Calculated properties

## amorphous InGaZnO4 of low density (4.75 g/cm³), 12 non-hydroxyl O atoms (those within 4 Å of the defect) at interstitial H (charge +1; as a hydroxyl; nearest metals In at 2.8 Å, In at 2.8 Å, Ga at 2.8 Å, In at 2.9 Å and Ga at 2.9 Å)
r2SCAN results
remark: not checked against measurements; a learned potential made the glass; without the cell's charged background, about 0.2 eV higher per unit of positive charge
mean initial-state O 1s binding-energy shift (relative to the same atoms without the defect): 0.19 eV